## Hf2PdAl3 (space group R-3m)
PBEsol+DMFT results
maximum dynamically screened moment of a d shell in the paramagnetic state: 0.012 Bohr magnetons
max. instantaneous d moment: 0.773 Bohr magnetons
ratio of the quasiparticle effective mass to the band mass: 1.002

## 2H-NbSe2, +4.5% [1-100]/[0001] shear strain
PBEsol+DMFT results
maximum dynamically screened moment of a d shell in the paramagnetic state: 0.277 Bohr magnetons
max. instantaneous d moment: 1.712 Bohr magnetons
ratio of the quasiparticle effective mass to the band mass: 1.203

## Sc2TiN (space group Immm), using the Sc2ZrN cell parameters
PBEsol+DMFT results
maximum dynamically screened moment of a d shell in the paramagnetic state: 0.276 Bohr magnetons
max. instantaneous d moment: 1.628 Bohr magnetons
ratio of the quasiparticle effective mass to the band mass: 1.163

## ZrMo2C (space group Cmmm)
PBEsol+DMFT results
maximum dynamically screened moment of a d shell in the paramagnetic state: 0.113 Bohr magnetons
max. instantaneous d moment: 1.753 Bohr magnetons
ratio of the quasiparticle effective mass to the band mass: 1.073

## orthorhombic NiSi (space group Pnma), -3% uniaxial deformation along [001]
PBEsol+DMFT results
maximum dynamically screened moment of a d shell in the paramagnetic state: 0.018 Bohr magnetons
max. instantaneous d moment: 0.971 Bohr magnetons
ratio of the quasiparticle effective mass to the band mass: 1.102

## ZnTiN2 (space group I-42d)
PBEsol+DMFT results
maximum dynamically screened moment of a d shell in the paramagnetic state: 0.000 Bohr magnetons
max. instantaneous d moment: 1.341 Bohr magnetons

## Hf2TiMnAl3 (space group P6mm)
PBEsol+DMFT results
maximum dynamically screened moment of a d shell in the paramagnetic state: 2.037 Bohr magnetons
max. instantaneous d moment: 2.774 Bohr magnetons

## NiCuBi2 (space group P-3m1)
PBEsol+DMFT results
maximum dynamically screened moment of a d shell in the paramagnetic state: 0.051 Bohr magnetons
max. instantaneous d moment: 0.947 Bohr magnetons
ratio of the quasiparticle effective mass to the band mass: 1.125

## BaMnGe (space group P4/nmm), P = 4 GPa
PBEsol+DMFT results
maximum dynamically screened moment of a d shell in the paramagnetic state: 2.667 Bohr magnetons
max. instantaneous d moment: 3.060 Bohr magnetons

## Mo2RhAl (space group Pmmm)
PBEsol+DMFT results
maximum dynamically screened moment of a d shell in the paramagnetic state: 0.087 Bohr magnetons
max. instantaneous d moment: 1.756 Bohr magnetons
ratio of the quasiparticle effective mass to the band mass: 1.134

## V2Co3 (space group I4/mmm), P = 8 GPa
PBEsol+DMFT results
maximum dynamically screened moment of a d shell in the paramagnetic state: 0.432 Bohr magnetons
max. instantaneous d moment: 1.870 Bohr magnetons
ratio of the quasiparticle effective mass to the band mass: 1.612

## ZrVS4 (space group Cm), on the lattice of ZrMoS4
PBEsol+DMFT results
maximum dynamically screened moment of a d shell in the paramagnetic state: 0.794 Bohr magnetons
max. instantaneous d moment: 1.870 Bohr magnetons
ratio of the quasiparticle effective mass to the band mass: 1.741

## 2H-VTe2 (space group P63/mmc), on the lattice of MoTe2
PBEsol+DMFT results
maximum dynamically screened moment of a d shell in the paramagnetic state: 0.762 Bohr magnetons
max. instantaneous d moment: 2.004 Bohr magnetons
ratio of the quasiparticle effective mass to the band mass: 1.755

## CaLaRhPt (space group Amm2)
PBEsol+DMFT results
maximum dynamically screened moment of a d shell in the paramagnetic state: 0.041 Bohr magnetons
max. instantaneous d moment: 1.109 Bohr magnetons
ratio of the quasiparticle effective mass to the band mass: 1.044

## SrYRu2Si2 (space group P4mm), on the lattice of LaYRu2Si2
PBEsol+DMFT results
maximum dynamically screened moment of a d shell in the paramagnetic state: 0.061 Bohr magnetons
max. instantaneous d moment: 1.410 Bohr magnetons
ratio of the quasiparticle effective mass to the band mass: 1.045

## Ti2TaAl5 (space group I4/mmm)
PBEsol+DMFT results
maximum dynamically screened moment of a d shell in the paramagnetic state: 0.241 Bohr magnetons
max. instantaneous d moment: 1.655 Bohr magnetons
ratio of the quasiparticle effective mass to the band mass: 1.153

## HfTi2 (space group P6/mmm)
PBEsol+DMFT results
maximum dynamically screened moment of a d shell in the paramagnetic state: 0.124 Bohr magnetons
max. instantaneous d moment: 1.671 Bohr magnetons
ratio of the quasiparticle effective mass to the band mass: 1.189

## AlNiCu (space group P4mm)
PBEsol+DMFT results
maximum dynamically screened moment of a d shell in the paramagnetic state: 0.226 Bohr magnetons
max. instantaneous d moment: 1.002 Bohr magnetons
ratio of the quasiparticle effective mass to the band mass: 1.544

## WVTe4 (space group P-6m2)
PBEsol+DMFT results
maximum dynamically screened moment of a d shell in the paramagnetic state: 0.771 Bohr magnetons
max. instantaneous d moment: 2.009 Bohr magnetons
ratio of the quasiparticle effective mass to the band mass: 1.739

## HfNbO4 (space group I-4m2), at 4 GPa
PBEsol+DMFT results
maximum dynamically screened moment of a d shell in the paramagnetic state: 0.593 Bohr magnetons
max. instantaneous d moment: 1.482 Bohr magnetons
ratio of the quasiparticle effective mass to the band mass: 1.718

## CrMo3Ru2 (space group R-3m), (11-20)-plane biaxial strain: +1.2%
PBEsol+DMFT results
maximum dynamically screened moment of a d shell in the paramagnetic state: 0.262 Bohr magnetons
max. instantaneous d moment: 1.963 Bohr magnetons
ratio of the quasiparticle effective mass to the band mass: 1.222

## ZrVSi (space group P4/nmm)
PBEsol+DMFT results
maximum dynamically screened moment of a d shell in the paramagnetic state: 0.178 Bohr magnetons
max. instantaneous d moment: 1.853 Bohr magnetons
ratio of the quasiparticle effective mass to the band mass: 1.185

## Mn2GeSe4 (space group Cmmm)
PBEsol+DMFT results
remark: not the ground state
maximum dynamically screened moment of a d shell in the paramagnetic state: 4.344 Bohr magnetons
max. instantaneous d moment: 4.403 Bohr magnetons

## ScNiGa5 (space group P4/mmm)
PBEsol+DMFT results
maximum dynamically screened moment of a d shell in the paramagnetic state: 0.000 Bohr magnetons
max. instantaneous d moment: 0.980 Bohr magnetons
ratio of the quasiparticle effective mass to the band mass: 1.043